DFT results

Task: estimate the GGA-PBEsol result for Ag substituting for Zn in MgNi4Zn (F-43m) (1 in 4).
Answer: mean density of states in a window of roughly ±0.4 eV centred on EF 0.942 states/eV per atom

Task: estimate the GGA-PBEsol result for Hf4ZrRh (P4/mmm).
Answer: mean density of states in a window of roughly ±0.4 eV centred on EF 1.067 states/eV per atom

Task: estimate the GGA-PBEsol result for rhombohedral Ca4MgIn3 (R-3m, rhombohedral).
Answer: mean density of states in a window of roughly ±0.4 eV centred on EF 0.518 states/eV per atom, modulus of rigidity (Hill average) 22.38 GPa, E_Hill 55.55 GPa, stiffness matrix element C11 78.02 GPa, stiffness matrix element C12 19.74 GPa and stiffness matrix element C13 9.34 GPa

Task: estimate the HSE result for a neutral vacancy on the Sn sublattice (9-fold site) in trigonal Y3NiSn5 (P31m, trigonal) (calculated in a cell of 27 atoms).
Answer: mean density of states in a window of roughly ±0.4 eV centred on EF 0.454 states/eV per atom

Q: What does r²SCAN give for a Li substitutional on Ni (next to 1 Co and 11 Ni) in tetragonal CoNi8 (I4/mmm, tetragonal) (1 out of 24)?
A: The mean density of states in a window of roughly ±0.4 eV centred on EF is 1.031 states/eV per atom, the spin polarisation near the Fermi level is -72.95 %, the total spin magnetic moment of the cell is 22.43 μ_B and the maximum local spin moment is 2.071 μ_B.

Task: estimate the r²SCAN result for hexagonal TaCoAl (P-62m, hexagonal).
Answer: mean density of states in a window of roughly ±0.4 eV centred on EF 0.565 states/eV per atom

Task: estimate the r2SCAN+SOC result for neutral antisite Nb on the W sublattice in trigonal Nb5WC3 (P3m1, trigonal) (calculated in a cell of 36 atoms).
Answer: mean density of states in a window of roughly ±0.4 eV centred on EF 0.389 states/eV per atom

Task: estimate the BEEF-vdW result for a Ru substitutional on In in rock salt InSe (Fm-3m, cubic) (1 out of 16).
Answer: mean density of states in a window of roughly ±0.4 eV centred on EF 0.425 states/eV per atom